DFT results

Within ωB97X-D3(BJ), the transition state of the gas-phase addition MoOCl4 + H2S → Mo(OH)(SH)Cl4 (singlet path) is found to have a H-S distance (breaking bond) of 1.76 Å, a H-S Mayer bond order (breaking bond) of 0.40, a Mo-S distance (forming bond) of 2.58 Å, a Mo-S Mayer bond order (forming bond) of 0.86, a H-O distance (forming bond) of 1.12 Å and a H-O Mayer bond order (forming bond) of 0.55.
Within ωB97X-D3(BJ), the transition state of the gas-phase addition WO2Cl2 + H2S → WO(OH)(SH)Cl2 (singlet path) is found to have a H-S distance (breaking bond) of 1.62 Å, a H-S Mayer bond order (breaking bond) of 0.53, a W-S distance (forming bond) of 2.60 Å, a W-S Mayer bond order (forming bond) of 0.68, a H-O distance (forming bond) of 1.24 Å and a H-O Mayer bond order (forming bond) of 0.39.